DFT results

DFT (PBEsol) gives ordered Sn0.2Si0.8C (#44) ((001) biaxial strain, ε = -1%) (remark: doubtful) a mean high-frequency relative permittivity of 7.676 and a long-wavelength index of refraction (isotropic average) of 2.771.

DFT (PBE) predicts that Sc8InGaAl2N12 (#2) (remark: doubtful) has a mean high-frequency relative permittivity of 9.311 and a long-wavelength index of refraction (isotropic average) of 3.051.

r2SCAN meta-GGA gives strontium calcium fluoride (SrCa2F6) (#164) a mean high-frequency relative permittivity of 2.192.

r2SCAN meta-GGA gives Pb2F2ClBr (#99) a mean high-frequency relative permittivity of 4.431, a long-wavelength index of refraction (isotropic average) of 2.105 and a birefringence n∥ − n⊥ relative to the optic axis of -0.178.

DFT (PBEsol) predicts that t-HfO2 ((001) biaxial strain, ε = +1.6%) has a mean high-frequency relative permittivity of 5.151. In the lab, unstrained HfO2 (phase not stated) shows an electronic permittivity of 4 (from refractive index squared).

DFT (PBE) gives Be2InN2Cl (#187) (at the lattice parameters of Be2YN2Cl) (remark: doubtful) a mean high-frequency relative permittivity of 6.585 and a long-wavelength index of refraction (isotropic average) of 2.566.

DFT (PBE) gives zinc oxide (ZnO) (pressure: 20 GPa) (remark: doubtful) a mean high-frequency relative permittivity of 4.952. When ZnO (wurtzite, P63mc) at ambient pressure is measured, the electronic permittivity is 3.7 (298 K).

DFT (PBEsol) gives beta-quartz BeF2 a mean high-frequency relative permittivity of 1.752, a long-wavelength index of refraction (isotropic average) of 1.323 and a birefringence n∥ − n⊥ relative to the optic axis of 0.003. In the lab, BeF2 (amorphous) shows a refractive index of 1.275 (visible light, printed wavelength doubtful).

DFT (PBE) predicts that In2AlN3 (P-3m1) (at 2 GPa) (remark: doubtful) has a mean high-frequency relative permittivity of 8.521 and a long-wavelength index of refraction (isotropic average) of 2.919.

PBE+D2 predicts that aluminum nitride (AlN) has a mean high-frequency relative permittivity of 4.523. When AlN (P63mc) is measured, the electronic permittivity is 4.6.

DFT (PBE) predicts that HgGaS2Cl (#10) (remark: doubtful) has a mean high-frequency relative permittivity of 6.975.

DFT (PBE) gives rock-salt SrTe (Fm-3m) (-1% uniaxial strain along [111]) a mean high-frequency relative permittivity of 5.955, a long-wavelength index of refraction (isotropic average) of 2.440 and a birefringence n∥ − n⊥ relative to the optic axis of -0.005. Experimentally, unstrained SrTe (Fm-3m) has a refractive index of 2.41 (at 589 nm).